Computed values

crystal & symmetry & case & functional & result \\
\hline
BaCuGe$_3$ & I4mm & $\mathrm{K_{Ba}}$, 1 of 5 replaced & PBEsol+D3(BJ) & density of states within about 0.4 eV of the Fermi energy 0.280 states/eV per atom \\
NiCu$_2$Al & R3m & - & PBEsol & elastic-constant Debye temperature T$_D$ 411.2 K \\